{"compound": "Ta2Ti3B6", "space_group": "Cmmm, no. 65", "method": "r2SCAN", "net magnetic moment [μB/atom]": 0.0}